Calculated properties

Compound, Space group, Method, Nearest neighbours (Ca–P) [Å], Nearest neighbours (Mg–Mg) [Å]
Ca3MgP, No. 11, r²SCAN+rVV10, 2.90, 3.24